PET-OMAD-S (machine-learned potential) predicts that the (110) surface of In5Sn6 (space group C2/m) (16.2 Å film) has a surface energy σ of 0.33 J m⁻².
r²SCAN gives the (100) surface of Sr2ScO3F (space group P4/nmm) (10.1 Å film) an ionization potential (IP) of 4.12 eV.
HSE predicts that the point defect Cr_Sn in SnCdAg2SSe3 (space group Cm, #8) (1 in 4) has a calculated widest band gap in the vicinity of the Fermi level of 0.808 eV, a calculated energy of the lowest unoccupied state relative to the highest occupied state of 0.808 eV, a net μ_spin per cell of 2 μB and a largest local spin magnetic moment μ_spin of 2.643 μB.
PET-OMAD-S (machine-learned potential) gives PtAu3 (space group I4/mmm) a formation energy from the elements of 0.03 eV/atom.
HSE06+D3(BJ) predicts that MoNbV2S8 (space group Imm2, #44) (remark: doubtful: the cells may be in different spin or electronic states, so their differences needn't come from the stated change) has a density of states N(E) averaged over approximately E_F ± 0.4 eV of 0.202 states/eV per atom and a spin polarization P close to the Fermi level of 11.88 %.
DFT-LDA gives a (010) slab of lithium peroxide (LiO) (space group Pnma, #62) (9.8 Å film) an EA of 3.24 eV.
r²SCAN gives ZnYGeN3 (space group Cc, #9) a lattice parameter a of 10.34 angstrom, a unit cell dimension b of 5.904 angstrom and a unit-cell edge length c of 5.199 angstrom.
r2SCAN+D4 predicts that GaInZn2Sr (010) (space group Imm2, #44) (8.7 Å film) has a density of states N(E) averaged over approximately E_F ± 0.2 eV of 0.430 states/eV per atom.